We ran GGA-PBEsol on Hf1 Sn3 (P4$_2$/mnm, No. 136) and found that its net moment is 0.00 μB/atom.